DFT results

Compound, Symmetry, Functional, Electronic density of states near the Fermi level (within about 0.4 eV) [states/eV per atom]
GeHg2Li4Mg, R3m, r2SCAN+D3(BJ), 0.225